DFT results

According to GGA-PBEsol, In2PSb in Pmc21 has an elastic Debye temperature of 229.4 K.

According to GGA-PBEsol, tetragonal Li₂PbRaSe₄ in No. 121 has an elastic Debye temperature of 179.3 K.

According to LDA, CaS2 in I4/mcm has an elastic Debye temperature of 466.3 K.

At the HSE level, rhombohedral RbSeTl in No. 160 shows an elastic Debye temperature of 106.0 K.

At the rev-vdW-DF2 level, rhombohedral Ba₂Br₆KTl in No. 146 shows an elastic Debye temperature of 87.20 K.

According to GGA-PBEsol, triclinic ordered Mg₀.₂Cd₀.₆Hg₀.₂O in No. 1 has an elastic Debye temperature of 214.7 K.

According to AM05, VFeCoSn in F-43m has an elastic Debye temperature of 375.4 K.

At the HSE level, Ba2HgAsSb in P21/m shows an elastic Debye temperature of 150.2 K.